Simulation summary

Compound, Symmetry, Theory, Magnetic moment per atom [μ_B/atom]
V2FeSi, Ama2, r2SCAN, 0.00
Ag₂SiSe₂S, Cmc2₁, r2SCAN+rVV10, 0.00
ZrCo₄Ga₃, R-3m, r2SCAN, 0.00
LiCoAs, P4/nmm, PBEsol, 0.00
Sr₁₆LaSc₃₁O₆₄, Cm, r2SCAN, 0.00
La6CoIn2, P-62m, r2SCAN, 0.00
Ti₁₆C₅N₃, Cm, r2SCAN, 0.00
Zr₃ZnGa₃, Cmcm, r2SCAN, 0.00